Calculated properties

1. La9B3C6Br5 in Pmmn: DFT (r2SCAN) V/N 22.4 Å^3/atom
2. BaCdF4 in Cmc21: DFT (r2SCAN) V/N 17.1 Å^3/atom
3. BaCdI4 in I41/amd: r2SCAN+rVV10 V/N 49.0 Å^3/atom
4. RbBaPuO4 in I4mm: r2SCAN+U V/N 18.4 Å^3/atom